{"compound": "SnGe2Si", "space_group": "Cm, No. 8", "system": "uniaxial strain ∥ [100]: -3%", "method": "GFN1-xTB (tight binding)", "ΔE vs. the undeformed cell [meV per atom]": 6.621, "uniaxial stress σ (positive in tension) [GPa]": -2.670}
{"compound": "B2 LiMg", "space_group": "Pm-3m", "method": "revPBE", "remark": "without LO-TO splitting", "ω_max(Γ) [cm⁻¹]": 312}